Computed values

| compound | system | method | remark | Zr 3d5/2 core-level binding energy (CLBE, from the surface's pre-adsorption vacuum level, aligned to one measured peak) [eV] |
|---|---|---|---|---|
| bare monoclinic-phase ZrO2 (-111) substrate | surface Zr atom (bonded to 6 O, and to O of the adsorbate; 1.2 Å below the adsorbate-free surface's top heavy atom) beside reacted SiMe3(OH) (split into C3H9OSi (on Zr) and H (on O)), coverage 0.75 per nm² | PBEsol ΔSCF on r2SCAN+rVV10 geometries | its lab check passed, but had no case like this; its calibration, in a metal, may not carry over; other products may be lower; less sure for a transition metal in a compound | 186.19 |